Simulation summary

S3Sc2 [Pnma] by r2SCAN -> phonon free energy at 50 K 41 meV per atom, phonon free energy at 100 K 38 meV per atom, phonon free energy at 200 K 25 meV per atom, phonon free energy at 298 K 1 meV per atom, phonon free energy at 600 K -112 meV per atom, phonon free energy at 1000 K -321 meV per atom